transition-state theory on rev-vdW-DF2//r²SCAN+rVV10 predicts that the reaction O-H* + GeCl4 + pyridine → O-GeCl3* + pyridine·HCl (first ligand exchange) on (101)-oriented alpha-cristobalite SiO2 with a silanol number of 4.9 OH/nm2 (all single silanols) (simulation cell of area 1.63 nm²) (remark: r2SCAN+rVV10 missed its lab check on barriers; the products lie above the transition state) has a log10 of the rate constant of crossing the barrier in s⁻¹ (from the adsorbed state, 100 °C) of 5.3, a log10 of the rate constant of crossing the barrier in s⁻¹ (from the adsorbed state, 200 °C) of 6.6, a log10 of the rate constant of crossing the barrier in s⁻¹ (from the adsorbed state, 300 °C) of 7.5 and a log10 of the rate constant of crossing the barrier in s⁻¹ (from the adsorbed state, 400 °C) of 8.1.
transition-state theory on r²SCAN+rVV10 predicts that the reaction Br* + H* → HBr(g) (recombinative desorption) at the two atoms of one dimer (Ge-Br and Ge-H) on otherwise Cl-covered Ge(001)-2×1 (2.56 nm² cell) (remark: this method missed its lab check on barriers; the products lie above the transition state) has a log10 of the rate constant of crossing the barrier in s⁻¹ (300 °C) of -0.7, a log10 of the rate constant of crossing the barrier in s⁻¹ (400 °C) of 1.4 and a log10 of the rate constant of crossing the barrier in s⁻¹ (500 °C) of 2.9.